Simulation summary

With PBEsol, we obtain for MnCo2InN (space group P4/mmm) (+1.6% uniaxial strain along [001]) a mean transverse strain of -0.301 %.